Calculated properties

At the r2SCAN with HSE06 band edges level, a C substitutional on O in delafossite LaCuO2 (at the allowed chemical potentials that minimize its formation energy) shows an energy of defect formation with the Fermi level at the gap centre of 8.47 eV.
At the DFT-r2SCAN level, strontium peroxide (SrO2) in C2/c, No. 15 shows a dNN(O–O) of 1.49 Å and a Sr–O nearest-neighbor distance of 2.55 Å.
According to DFT-r2SCAN, a neutral B vacancy defect in tau-Co23B6 (B-rich regime) has a formation enthalpy of 1.4 eV.
At the DFT-r2SCAN level, a (10-10)-oriented La5Ge3 surface in P6_3/mcm, No. 193 (top layer Ge, then La) shows a Δz of surface Ge (positive away from the slab center) of -0.16 Å.
According to r2SCAN+U, CaCr(PO4)2 in C2/m, No. 12 has a total magnetic moment per atom of 0.2 μB per atom.
At the DFT-HSE06 level, interstitial O in Ba3Nb2O2(PO4)4 in P-1, No. 2 shows a (+3/+2) thermodynamic transition level above the valence band edge of 0.43 eV, a (+3/+2) thermodynamic transition level below the conduction band edge of 4.46 eV, a (+2/+1) thermodynamic transition level above the valence band edge of 0.46 eV, a (+2/+1) thermodynamic transition level below the conduction band edge of 4.43 eV, a (+1/0) thermodynamic transition level above the valence band edge of 1.27 eV and a (+1/0) thermodynamic transition level below the conduction band edge of 3.63 eV.
According to r2SCAN with HSE06 band edges, a substitutional Mg atom in germanium (Ge) (remark: further charges may be stable) has a (0/-1) thermodynamic transition level above the valence band edge of 0.14 eV, a (0/-1) thermodynamic transition level below the conduction band edge of 0.62 eV, a (-1/-2) thermodynamic transition level above the valence band edge of 0.32 eV and a (-1/-2) thermodynamic transition level below the conduction band edge of 0.45 eV. When Ge (Fd-3m) is measured, the defect level above the valence band is 35.83 meV (for Mg, neutral acceptor, ground state, derived from excitation line positions, infrared excitation spectrum) and the defect level above the valence band is 35.85 meV (for Mg, neutral double acceptor, optical absorption and/or photoconductivity).
At the r2SCAN+rVV10 with HSE06 band edges level, Sm on Ag's site in AgCu2TaSe4 in P-42m shows a zero-phonon energy for hole capture at a centre of charge 0 of 1.54 eV, a lattice relaxation energy for hole capture by the 0 charge state of 0.60 eV, a luminescence peak if a centre of charge 0 captures a hole radiatively of 0.94 eV and a FWHM at 300 K of the luminescence from hole capture by a centre of charge 0 of 0.42 eV.
At the DFT-HSE06 level, a vacancy of O next to a vacancy of O in alpha-quartz SiO2 in P3221 (remark: v_O–v_O(+4) may not be converged) shows a total magnetization for charge state q = +4 of 0 μ_B.
At the r2SCAN with HSE06 band edges level, C on O's site in hexagonal Li2O2 in P63/mmc (remark: further charges may be stable) shows a (+1/0) thermodynamic transition level above the valence band edge of 1.12 eV, a (+1/0) thermodynamic transition level below the conduction band edge of 3.31 eV, a (0/-2) thermodynamic transition level above the valence band edge of 1.15 eV and a (0/-2) thermodynamic transition level below the conduction band edge of 3.29 eV.
At the r2SCAN with HSE06 band edges level, an O substitutional on P in iridium diphosphide (IrP2) in P2_1/c, No. 14 (Wyckoff 4e, x = 0.34, y = 0.62, z = 0.13) (remark: further charges may be stable) shows a (+1/0) thermodynamic transition level above the valence band edge of 0.78 eV and a (+1/0) thermodynamic transition level below the conduction band edge of 0.39 eV.
At the r2SCAN with HSE06 band edges level, a La substitutional on Ba in Ba2SrTeO6 in R-3, No. 148 shows a no. of unpaired electrons for defect charge +1 of 0.00, a no. of unpaired electrons for defect charge 0 of 1 and a no. of unpaired electrons for defect charge -1 of 0.00.
According to DFT-r2SCAN, a (001)-oriented B19 MoIr surface in Pmma, No. 51 (top layer Ir, then Mo) has a WF of 5.0 eV.
At the DFT-r2SCAN level, a Hf–O defect pair (Hf_Si–O_N) in β-silicon nitride in P6_3/m, No. 176 shows a minimum computed energy of the pair at 3.38 Å relative to the pair at its shortest separation (total charge +1) of 0.76 eV and a minimum computed energy of the pair at 3.91 Å relative to the pair at its shortest separation (total charge +1) of 0.71 eV.
At the r2SCAN with HSE06 band edges level, a Ba vacancy defect in Ba3Y2O6 in I4/mmm, No. 139 (Wyckoff 4e, fractional coordinates (0, 0, 0.18), defect formation energy minimized over allowed chemical potentials) shows a formation energy at the VBM for charge state -1 of 3.60 eV and a formation energy at the VBM for charge state -2 of 4.31 eV.
At the DFT-r2SCAN level, the (101) surface of Ca2MgIr4Ge3 in P-4m2 (ending in half a plane of Ca over IrGe and, on the other side, ending in half a plane of Ca over MgIr) shows an average surface energy of the two slab faces of 1.39 J/m^2 and a directionally averaged mean tensile surface stress f of 1.5 N/m.